Calculated properties

[PBE] monoclinic YSc2Al2N5 in C2/m, (100) facet, slab thickness = 9.2 Å: ionization potential (IP) = 5.0 eV
[revPBE+D3] BiSbTe3 in R3m, sheet, 1 layer: ionization potential (IP) = 5.0 eV